DFT results

O adsorbed on monolayer Mo on Pd(111) under +3% strain
functional: the mean of r2SCAN and BEEF-vdW
adsorption energy of oxygen at a coverage of 1/4 ML: -4.34 eV
ν$_⊥$(O) at 1/4 ML: 471 cm-1
energy of surface–subsurface layer interchange in the presence of chemisorbed O: 0.87 eV atom⁻¹

oxygen on a monolayer of Ni on Cu(111) at +3% strain
functional: the mean of r2SCAN and BEEF-vdW
adsorption energy of oxygen at a coverage of 1/4 ML: -2.74 eV
ΔE$_{ads}$(O, 1/4 → 1/2 ML): -2.01 eV
differential O adsorption energy from 1/2 to 1 ML: -0.62 eV
change in work function at a coverage of 1/4 monolayer: 0.71 eV
ν$_⊥$(O) at 1/4 ML: 433 cm-1
energy of surface–subsurface layer interchange in the presence of chemisorbed O: 0.36 eV atom⁻¹